Simulation summary

ordered In₀.₅Al₀.₅Sb (#115) / r²SCAN+D3(BJ) (remark: doubtful: it includes the strain energy of another functional's geometry) / energy difference ΔE with respect to the F4̄3m phase: -6.29 meV/atom
Sr₂HfTiO₆ (#25) / PBEsol+U (remark: doubtful) / hole effective mass (harmonic mean over directions): 1.351 m0
copper(I) chromite (#12) / PBEsol / unit-cell parameter a: 4.927 Å / length of lattice vector b: 2.958 Å / c-axis lattice parameter: 5.989 Å / calculated density: 5.812 g/cm^3 / average nearest-neighbor distance ⟨d_NN⟩: 1.882 Å / conventional unit cell angle β: 105.0 °
Ni8SiGe3 (P-6m2), at 8 GPa / PBE / unit-cell parameter a: 3.954 Å / c-axis lattice parameter: 9.980 Å / calculated density: 8.792 g/cm^3 / average nearest-neighbor distance ⟨d_NN⟩: 2.346 Å / min. Ni–1NN distance: 2.283 Å / maximum first-shell Ni–neighbour separation r_max: 2.638 Å